[r2SCAN] Zr6Ga2FeN3 in C2/m: average distance from the Fe site to its 12 nearest neighbors = 3.072 Å